Simulation summary

formula  system  functional  remark  result
NH-terminated TiN(111) (a full NH monolayer on the sites of the next N layer)  reaction Mo(CO)6 → Mo(CO)5* + CO, 0.93 nm² periodic slab, gas held at 10 Pa  transition-state theory on r2SCAN+rVV10  this method missed its lab check on sticking probabilities; a lower path may exist  log10(r_net / s⁻¹) per site at 150 °C, competing reactions neglected -9.4; log10(r_net / s⁻¹) per site at 250 °C, competing reactions neglected -7.4; log10(r_net / s⁻¹) per site at 350 °C, competing reactions neglected -6.0; log10(r_net / s⁻¹) per site at 450 °C, competing reactions neglected -5.0
aminated (001) facet of monoclinic HfO2 with bridge sites occupied by NH2 at 3.8 groups/nm² and OH at 3.8 groups/nm²  reaction O-H* + MoF6 → O-MoF5* + HF, 1.06 nm² periodic slab, gas held at 10 Pa  transition-state theory on rev-vdW-DF2//r2SCAN+rVV10  this method missed its lab check on sticking probabilities; a lower path may exist; includes a surface proton's move; the slab has a lower form  log10(r_net / s⁻¹) per site at 150 °C, competing reactions neglected 1.3; log10(r_net / s⁻¹) per site at 250 °C, competing reactions neglected 0.9; log10(r_net / s⁻¹) per site at 350 °C, competing reactions neglected 0.7; log10(r_net / s⁻¹) per site at 450 °C, competing reactions neglected 0.6
amorphous SiO2 with 4.1 OH/nm²  reaction [C7H5O2]* + MoO2Cl2 → Cl* + [C7H5O2]MoO2Cl at a full inhibitor layer of benzoic acid (bound by PhCOOH + OH* → C7H5O2* + H2O; 3.4 per nm²), 1.45 nm² periodic slab model  ωB97M-V//r2SCAN+rVV10  not checked against measurements; one patch of a glass that a learned potential made; the by-product is still bonded; the slab has a lower form  reaction energy from separated reactants to an intermediate with the byproduct still bound 0.44 eV
bare Ru(0001)  bis(ethylcyclopentadienyl)manganese adsorbed, 1.01 nm² cell  transition-state theory on r2SCAN+rVV10  crowded by its periodic images; the adsorbed molecule has a nearly broken bond; the gas's spin state is unsure  molecular desorption activation energy from the local Arrhenius slope at 250 °C 4.61 eV; log10(ν_des / s⁻¹) for desorption of the intact molecule at 250 °C 21.7; log10(k_des/s⁻¹) for molecular desorption at 150 °C -33.2; log10(k_des/s⁻¹) for molecular desorption at 250 °C -22.7; log10(k_des/s⁻¹) for molecular desorption at 350 °C -15.6; log10(k_des/s⁻¹) for molecular desorption at 450 °C -10.5
amorphous Al2O3 with 7.2 OH per nm²  MoCl5 adsorbed on a full inhibitor layer of trimethoxy(phenyl)silane (bound by SiPh(OMe)3 + H* → SiC8H11O2* + CH4O; 1.8 per nm²), less one molecule per cell,, 1.11 nm² cell, gas at 10 Pa  transition-state theory on rev-vdW-DF2//r2SCAN+rVV10  not checked against measurements; one patch of a glass that a learned potential made; the slab has a lower form; with estimated vibrations  log10(equilibrium coverage) of the molecularly adsorbed species at 400 °C, as a fraction of sites and with reactions neglected -3.4
amorphous MoO3 with 4.1 OH per nm² (a model of molybdenum's native oxide), carrying the product of MoOCl4 → MoOCl3* + Cl*  reaction MoOCl3* + H2 → MoHCl3(OH)*, 1.46 nm² cell  ωB97M-V//r2SCAN+rVV10  not checked against measurements; one patch of a glass that a learned potential made; the precursor's own reaction is doubtful  Ea from the adsorbed state 2.38 eV; apparent activation energy relative to the separated reactants 2.35 eV; reaction energy to the adsorbed products, relative to the separated reactants 0.94 eV
clean W(110)  reaction HfCp(NMe2)3 → C11H22HfN3* + H* (by C-H scission; HfCp(NMe2)3 = (cyclopentadienyl)tris(dimethylamido)hafnium) at a full inhibitor layer of aniline (bound by aniline → C6H6N* + ½ H2; 2.7 per nm²), less one molecule per cell,, 1.48 nm² periodic slab model  r2SCAN+rVV10  not checked against measurements  reaction energy to the adsorbed products, relative to the separated reactants -2.22 eV
amorphous Ta2O5 with 4.7 OH/nm²  reaction [C2H3O2]H* + Ru(EtCp)2 → [C2H3O2]Ru(EtCp)* + EtCpH (Ru(EtCp)2 = bis(ethylcyclopentadienyl)ruthenium) at a full inhibitor layer of acetic acid (bound by AcOH + OH* → C2H3O2* + H2O; 3.9 per nm²), 1.27 nm² periodic slab, gas held at 10 Pa  transition-state theory on ωB97M-V//r2SCAN+rVV10  not checked against measurements; one patch of a glass that a learned potential made; the reference layer relaxed to a lower form; the slab has a lower form; with estimated vibrations  log10 of the desorption rate constant of the gaseous product in s⁻¹ at 250 °C 12.0
amorphous WO3 with 4.1 OH per nm² (a model of tungsten's native oxide), carrying the product of Mo(PhEt)2 → Mo(PhEt)* + PhEt  reaction Mo(PhEt)* + H2 → MoH(PhEt·H)*, 1.46 nm² cell, gas at 10 Pa  transition-state theory on r2SCAN+rVV10  not checked against measurements; a higher saddle may lie on the way; a lower path may exist; one patch of a glass that a learned potential made; the precursor's own reaction is doubtful; with estimated vibrations  log10 of the pre-exponential factor for the reaction from the adsorbed state in s⁻¹ at 250 °C 12.6; log10 of the surface reaction rate constant relative to the adsorbed state, k in s⁻¹, T = 250 °C 5.7
hydroxyl-covered wurtzite ZnO(0001) (bridging OH coverage 5.6 nm⁻²)  reaction Ru(dmbd)(CO)3 → RuC9H10O3* (in which the surface's O-H bond parts; Ru(dmbd)(CO)3 = tricarbonyl(2,3-dimethylbutadiene)ruthenium), 1.08 nm² periodic slab, gas held at 10 Pa  transition-state theory on rev-vdW-DF2//r2SCAN+rVV10  this method missed its lab check on sticking probabilities; a lower, reacted state exists; the polar slab has an unscreened field  Arrhenius Ea of the reaction from the adsorbed state at 250 °C 0.54 eV; log10 of the surface reaction rate constant relative to the adsorbed state, k in s⁻¹, T = 250 °C 6.5; log kb (base 10, backward reaction, s⁻¹) at 250 °C 6.0; log10 of the forward turnover frequency in s⁻¹ at 250 °C, neglecting the reverse reaction -2.4
bare C54-phase TiSi2(001)  reaction C5H4N* + H2O → pyridine + OH* at a full inhibitor layer of pyridine (bound by pyridine → C5H4N* + H*; 3.8 per nm²), 1.57 nm² periodic slab, gas held at 10 Pa  transition-state theory on rev-vdW-DF2//r2SCAN+rVV10  r2SCAN+rVV10 missed its lab check on layers' densities and losses; the slab has a lower form  Arrhenius Ea of the reaction from the adsorbed state at 250 °C 0.60 eV; log10 of the surface reaction rate constant relative to the adsorbed state, k in s⁻¹, T = 250 °C 7.6; log10 of the reactive sticking coefficient at 250 °C -5.8
bare CoSi2(111), ending in a Si-Co-Si trilayer  HfCl4 adsorbed on a full inhibitor layer of aniline (bound by aniline → C6H6N* + H*; 3.6 per nm²), 1.10 nm² cell  r2SCAN+rVV10  -  closest Cl···H contact, Cl of the molecule to H of an inhibitor 2.59 Å; closest Hf···C contact, Hf of the molecule to C of an inhibitor 2.68 Å; height of the precursor Hf atom above the topmost heavy atom of the undisturbed layer 0.8 Å; sum of the Bader net atomic charges over the adsorbed molecule -0.10 e
(100)-oriented Si substrate (2×1, every dimer atom bonded to one Cl) relative to an amorphous SiO2 substrate (4.1 OH/nm²)  initial uptake of Si3H8 with no inhibitor, precursor partial pressure 10 Pa  transition-state theory on optB88-vdW//r2SCAN+rVV10 (no better than guessing on published processes)  r2SCAN+rVV10 missed its lab check on sticking probabilities; first steps on ideal surfaces, not a film's selectivity; one patch of a glass that a learned potential made; the limits are for a further step that takes 1 s or no time; the slab has a lower form; this approach missed its lab check on selectivity; uptake on Cl-terminated Si is rough  lower bound of the common logarithm of the Cl-terminated Si to SiO2 uptake-rate ratio at T = 400 °C -4.4; lower bound of the common logarithm of the Cl-terminated Si to SiO2 uptake-rate ratio at T = 500 °C -3.9; lower bound of the common logarithm of the Cl-terminated Si to SiO2 uptake-rate ratio at T = 600 °C -3.5; upper-bound log10 relative uptake rate on Cl-passivated Si with respect to SiO2 at 400 °C -3.0; upper-bound log10 relative uptake rate on Cl-passivated Si with respect to SiO2 at 500 °C -2.5; upper-bound log10 relative uptake rate on Cl-passivated Si with respect to SiO2 at 600 °C -2.2
H-passivated Si(100)-2×1 with each dimer atom bonded to one H  reaction Si-H* + MoOCl4 → Si-Cl* + MoHOCl3, 1.18 nm² periodic slab, gas held at 10 Pa  transition-state theory on optB88-vdW//r2SCAN+rVV10  r2SCAN+rVV10 missed its lab check on sticking probabilities  log kb (base 10, backward reaction, s⁻¹) at 250 °C 6.4; log10 of the reactive sticking coefficient at 250 °C -4.8
amorphous Si3N4, surface groups: 4.3 NH2/nm² + 4.3 NH/nm²  reaction N-H* + Ru(dmpd)2 → N-Ru(dmpd)* + Hdmpd (Ru(dmpd)2 = bis(2,4-dimethylpentadienyl)ruthenium), 1.16 nm² periodic slab model  ωB97M-V//r2SCAN+rVV10  not checked against measurements; its edge-sharing tetrahedra may be unusually reactive; one patch of a glass that a learned potential made; the slab has a lower form  E(separated products) − E(separated reactants), with the surface annealed 0.59 eV
bare Cu(111)  reaction Ru(tmm)(CO)3 → Ru(tmm)(CO)2* + CO* (Ru(tmm)(CO)3 = tricarbonyl(trimethylenemethane)ruthenium) at a full inhibitor layer of 1-hexene (bound by BuCHCH2 → C6H11* + ½ H2; 2.7 per nm²), 1.48 nm² cell  optB88-vdW//r2SCAN+rVV10  not checked against measurements; the inhibitors move aside, over an unknown barrier; the top may be a constrained point on the way into the layer  apparent activation energy relative to the separated reactants 0.20 eV; transition-state energy difference between the inhibited and uninhibited surfaces (inhibited − uninhibited, each at its best site) 0.24 eV
wurtzite CoO(0001) with 5.7 bridging OH per nm² (a model of cobalt's native oxide)  reaction O-[C3H9Si]* + Ru(EtCp)2 → O-Ru(EtCp)* + [C3H9Si]EtCp (Ru(EtCp)2 = bis(ethylcyclopentadienyl)ruthenium) at a full inhibitor layer of (dimethylamino)trimethylsilane (bound by SiMe3(NMe2) + H* → SiC3H9* + C2H7N; 2.8 per nm²), 1.40 nm² cell, gas at 10 Pa  transition-state theory on HSE06-D3(BJ)//r2SCAN+rVV10  not checked against measurements; from a constrained structure, not a true saddle; the final products' energy is unknown; with estimated vibrations  log10(r_net / s⁻¹) per site at 150 °C, competing reactions neglected -72.8; log10(r_net / s⁻¹) per site at 250 °C, competing reactions neglected -59.1; log10(r_net / s⁻¹) per site at 350 °C, competing reactions neglected -49.8